r2SCAN on rescaled PBEsol geometries run on Co (cobalt) [P63/mmc], (0001) cleavage with Bi replacing Co atoms at the fracture plane, 4.78 Bi per nm² or 1 per 4 primitive cells of the plane, neutral cell, cut between atomic planes 1.98 Å apart (remark: the same calculation in PBEsol missed its lab check) finished: segregation energy per Bi atom from the bulk to the relaxed fracture surface (negative for an embrittler) = -4.23 eV, relative change in relaxed work of separation with respect to the pure crystal = -73.2 %